First-principles data

- hydroxylated wurtzite ZnO(0001) surface with 5.6 OH per nm² in bridge sites, O atom (bonded to O and 2 Zn of the surface) of adsorbed atomic O, coverage 0.92 per nm²: r²SCAN ΔSCF on r²SCAN+rVV10 geometries (remark: the slab has an unscreened polarization field; the slab's own field lowers the top's lines by roughly 0.2 eV against the substrate's; a bond of the surface opens) initial-state contribution to the substrate-referenced oxygen 1s binding-energy shift 0.86 eV
- InF<sub>3</sub> (01-12), ligand transfer F* + AlCl(CH3)2 → CH3* + AlFCl(CH3), which hands CH3 to a top In atom (originally bonded to 6 F; already with 1 CH3 in place of as many F), 1.17 nm² cell: r²SCAN+rVV10 (remark: this method missed its lab check on barriers; a higher saddle may lie on the way; a lower path may exist; the barrier may be largely the molecule's release from another site) activation energy E<sub>a</sub>, referenced to the adsorbed state 2.23 eV, energy of the transition state relative to the isolated reactants -0.22 eV